Calculated properties

Calculations on Zn2SnSiAs4 (space group I-42m) (at 1.5 GPa) with LDA yield a lowest ω_opt(Γ) (< 0 if imaginary) of 61.29 cm⁻¹.
With r²SCAN, we obtain for Rh4Cr (space group I4/m) (+1% [100] uniaxial strain) a lowest ω_opt(Γ) (< 0 if imaginary) of 160.7 cm⁻¹.
Calculations on HfYN2 (space group R-3m) with r²SCAN yield a lowest ω_opt(Γ) (< 0 if imaginary) of 138.2 cm⁻¹.
Calculations on Zr3C2 (space group P-3m1) with PBEsol yield a lowest ω_opt(Γ) (< 0 if imaginary) of 124.6 cm⁻¹, a phonon contribution to the basal-plane electrical resistivity at room temperature of 23.46 uOhm cm, a ρph(300 K) along c of 63.29 uOhm cm, a total EPC strength λ of 0.387 and an electron mean free path at room temperature of 7.292 nm.
With HSE06, we obtain for CaSrCs2Br6 (space group Fm-3m) a lowest ω_opt(Γ) (< 0 if imaginary) of -26.15 cm⁻¹.
Calculations on Sn2GeSiO8 (space group C2/m) with r²SCAN yield a lowest ω_opt(Γ) (< 0 if imaginary) of 129.3 cm⁻¹, a one-third of the trace of the high-frequency dielectric tensor of 3.942 and a long-wavelength index of refraction (isotropic average) of 1.986.
Calculations on GeSi5C2 (space group Amm2) (at 3 GPa) with GFN1-xTB (tight binding) yield a lowest ω_opt(Γ) (< 0 if imaginary) of 56.47 cm⁻¹.
With PET-OMAD-S (machine-learned potential), we obtain for AlGa4N5 (space group R3m) a lowest ω_opt(Γ) (< 0 if imaginary) of 86.37 cm⁻¹.